Computed values

At the DFT (PBE) level, the WC-type niobium nitride (11-20) surface (d_slab = 8.8 Å) shows an electron work function of 4.05 eV. In the lab, NbN (phase not stated) shows a work function of 3.92 eV.